Computed values

Within r2SCAN, CdSiSr (I-4m2, No. 119) is found to have a ρ_calc of 4.737 g cm⁻³, a ⟨dNN⟩ of 2.809 Å, a cell length a of 4.522 Å, a unit cell dimension c of 15.64 Å and an avg. NN distance at the Cd site (3 neighbors) of 2.679 Å.
Within r2SCAN, CdF6K2 (Fm-3m, No. 225) is found to have a ρ_calc of 3.586 g cm⁻³, a ⟨dNN⟩ of 2.236 Å, a cell length a of 8.263 Å and an avg. NN distance at the K site (12 neighbors) of 2.922 Å.
Within r2SCAN, IrMoNiZn (I-4m2, No. 119) is found to have a ρ_calc of 12.83 g cm⁻³, a ⟨dNN⟩ of 2.649 Å, a cell length a of 3.805 Å, a unit cell dimension c of 7.372 Å and an avg. NN distance at the Mo site (12 neighbors) of 2.663 Å.
Be3Cd5Se4Te4 (R3m, No. 160) was studied in PBEsol, where its ρ_calc equals 5.529 g cm⁻³, its ⟨dNN⟩ equals 2.512 Å, its cell length a equals 4.184 Å, its unit cell dimension c equals 84.13 Å and its avg. NN distance at the Be site (4 neighbors) equals 2.456 Å.
lithium antimonide (Pm-3n, No. 223) was studied in PBEsol, where its ρ_calc equals 3.382 g cm⁻³, its ⟨dNN⟩ equals 2.673 Å, its cell length a equals 5.192 Å and its avg. NN distance at the Sb site (12 neighbors) equals 2.903 Å. As measured, Li3Sb (phase not stated) has a density of 3.2 g/cm³ (290 K).
AuTiZr2 (P4/mmm, No. 123) was studied in PBEsol, where its ρ_calc equals 9.160 g cm⁻³, its ⟨dNN⟩ equals 2.970 Å, its cell length a equals 3.116 Å, its unit cell dimension c equals 7.979 Å and its avg. NN distance at the Au site (12 neighbors) equals 3.017 Å.
Within r2SCAN, CuGe2PdSr (I-4m2, No. 119) is found to have a ρ_calc of 6.965 g cm⁻³, a ⟨dNN⟩ of 2.670 Å, a cell length a of 4.344 Å, a unit cell dimension c of 10.18 Å and an avg. NN distance at the Pd site (4 neighbors) of 2.503 Å.
Na2InScSeS3 (Pm) was studied in r2SCAN, where its ρ_calc equals 3.706 g cm⁻³, its ⟨dNN⟩ equals 2.689 Å, its cell length a equals 6.657 Å, its unit cell dimension b equals 3.830 Å, its unit cell dimension c equals 7.064 Å and its interaxial angle β in the conventional cell equals 108.6 degrees.
Br2Cl4PdSe2 (P-1, No. 2) (pressure: 6 GPa) was studied in r2SCAN+D3(BJ), where its ρ_calc equals 4.669 g cm⁻³ and its ΔV/V0 equals -20.90 %.
Within r2SCAN, ordered Sr0.5Ca0.5 (R-3m, No. 166) is found to have a ρ_calc of 2.132 g cm⁻³, a ⟨dNN⟩ of 4.121 Å, a cell length a of 4.134 Å, a unit cell dimension c of 20.15 Å and an avg. NN distance at the Sr site (12 neighbors) of 4.127 Å.
B2S6SiSr (P1, No. 1) was studied in r2SCAN, where its ρ_calc equals 2.934 g cm⁻³, its ⟨dNN⟩ equals 2.075 Å, its cell length a equals 5.722 Å, its unit cell dimension b equals 5.829 Å, its unit cell dimension c equals 5.939 Å and its avg. NN distance at the Sr site (21 neighbors) equals 3.617 Å.
AlAs2Ga3Sb2 (Pm, No. 6) was studied in r2SCAN, where its ρ_calc equals 5.072 g cm⁻³, its ⟨dNN⟩ equals 2.509 Å, its cell length a equals 6.864 Å, its unit cell dimension b equals 4.165 Å, its unit cell dimension c equals 7.211 Å and its interaxial angle β in the conventional cell equals 90.06 degrees.
Within r2SCAN, RhRuZr2 (Fm-3m, No. 225) is found to have a ρ_calc of 9.177 g cm⁻³, a ⟨dNN⟩ of 2.832 Å, a cell length a of 6.540 Å and an avg. NN distance at the Zr site (8 neighbors) of 2.832 Å.
Within PBEsol, GaInY (P3m1, No. 156) is found to have a ρ_calc of 6.861 g cm⁻³, a ⟨dNN⟩ of 2.812 Å, a cell length a of 4.600 Å, a unit cell dimension c of 3.611 Å and an avg. NN distance at the Y site (12 neighbors) of 3.215 Å.
Within r2SCAN, cubic titanium trialuminide (-0.5% axial strain in the [110] direction) is found to have a ρ_calc of 3.466 g cm⁻³, a ⟨dNN⟩ of 2.783 Å, a shortest center-to-vertex distance in the Ti coordination polyhedron of 2.783 Å, a distance from titanium to the furthest atom in its first coordination sphere of 2.799 Å and an average lateral strain of 0.102 %. When unstrained TiAl3 (I4/mmm) is measured, the density is 3.35 g/cm³.
Cd5Se2Te4Zn (P3m1, No. 156) was studied in r2SCAN, where its ρ_calc equals 5.613 g cm⁻³, its ⟨dNN⟩ equals 2.713 Å, its cell length a equals 4.478 Å, its unit cell dimension c equals 22.07 Å and its avg. NN distance at the Zn site (4 neighbors) equals 2.696 Å.